Simulation summary

Ag2AlTi (P4/mmm), (110) face, 8.4 Å thick film | DFT-PBEsol | net spin moment: 0.31 μ_B/atom
AlB6Cr4 MAB phase, Ge-on-Al substitution (GeAl), 1 out of 4 | DFT-r2SCAN | DOS near EF (about ±0.4 eV): 0.462 states/eV per atom
Ag4CdGe2S7 (Cc), P substituting for S (site 2 of 7), 1 in 14 | r2SCAN+D3(BJ)-ATM | net μ_spin per cell: 1 μB | highest spin moment of any atom: 0.297 μB
ZnInAsTe (R3m) | DFT-HSE06 | theoretical Eg: 0.91 eV